Task: estimate the r²SCAN with HSE06 band edges result for a native Ca interstitial in CaCuN [#131] (remark: further charges may be stable).
Answer: transition level ε(1+/2+) measured from the VBM 1.33 eV, transition level ε(1+/2+) measured down from the CBM 0.06 eV, transition level ε(0/1+) measured from the VBM 1.37 eV and transition level ε(0/1+) measured down from the CBM 0.01 eV

Q: What does HSE06 give for the MgZrNi2Bi2(101) surface [#122] (outermost layer a half layer of Ni, subsurface MgBi, from the bulk band edges)?
A: The electron affinity χ is 3.62 eV.

Task: estimate the r²SCAN+U result for the trirutile iron tellurate(100) surface (outermost layer 3 O, subsurface Fe2Te, from the bulk band edges).
Answer: ionization energy 8.29 eV

Q: What does HSE06 give for the (20-1) surface of Ni2PtS6 [C2/m] (ending in 3 S over Ni2Pt, from the bulk band edges)?
A: The electron affinity χ is 5.34 eV.